compound & symmetry & case & theory & remark & result & experimental value \\
\hline
LiBiTi2O6 & R3 & - & PBEsol & - & volume 11.3 Å³/atom & - \\
ordered ZnSe$_{0.5}$Te$_{0.5}$ & P-4m2 & ε_[110] = -1%, uniaxial & PET-MAD-S 1.6+D3(BJ) (machine-learned potential) & - & volume 25.0 Å³/atom & - \\
Ga2 In3 N6 Sc1 & C2/m & ε_[001] = +1%, uniaxial & r2SCAN & - & longest distance from Ga to its first shell of neighbours 2.194 Å; mean transverse strain -0.248 % & - \\
ordered Si$_{0.125}$Ge$_{0.875}$ & Pmm2 & +2.25% [100]/[010] shear strain & Tersoff (force field) & - & energy relative to the unstrained cell 1.610 meV/atom; shear stress 1.026 GPa & - \\
Ca2 Mn1 O5 Sc1 & Ima2 & - & r2SCAN & - & net magnetic moment 0.44 μB/atom & - \\
Al4 Ga1 N12 P7 & P3m1 & - & PBEsol & - & density 3.607 g/cm³; mean distance to the nearest neighbour 1.779 Å; lattice constant a 6.680 Å; lattice constant c 6.701 Å; mean distance from the P site to its 4 nearest neighbours 1.890 Å & - \\
zinc-blende BN & - & - & PBEsol & - & mean electron effective mass 0.38 m_e & - \\
ordered Ge$_{0.25}$Si$_{0.75}$O$_2$ & P2/m & biaxial ε$_∥$ = -1%, (001) plane & HSE06@PBE & - & calculated band gap 5.72 eV & - \\
F3 Fe1 Na1 & Cmcm & moments aligned ferromagnetically & PBEsol & - & formation energy -2.26 eV/atom & - \\
S2 Se1 Zn3 & P3m1 & biaxial ε$_∥$ = +1.2%, (11-20) plane & LDA & - & calculated band gap 1.04 eV & - \\
Hf1 Mo1 P2 & Imm2 & ε_[100] = -3.6%, uniaxial & WC & - & density of states at the Fermi level 0.174 states/eV per atom; mean Fermi velocity 3.223 10⁵ m/s & - \\
Ga2 Ge3 Te6 & R3m & biaxial ε$_∥$ = +1%, (0001) plane & vdW-DF-cx & - & density of states within about 0.4 eV of the Fermi level 0.326 states/eV per atom; energy relative to the unstrained cell 1.695 meV/atom; mean in-plane stress, positive in tension 0.931 GPa & - \\
CoC2N2S2 & - & sheet, +6% uniaxial strain in its plane, at right angles to a shortest lattice vector & r2SCAN & doubtful & ionization energy 6.12 eV & - \\
Al2 Ca1 La1 O6 & Fm-3m & - & MACE-MPA-0 (machine-learned potential) & - & volume 10.9 Å³/atom & - \\
fluorite-type SrF$_2$ & - & - & r2SCAN+rVV10 & without LO-TO splitting & highest zone-center phonon frequency 301 cm-1 & highest zone-centre phonon 383 cm⁻¹ (fluorite, 300 K) \\
As1 Cl1 Ga1 Li1 & I2$_1$2$_1$2$_1$ & - & PBE & - & volume 23.6 Å³/atom & - \\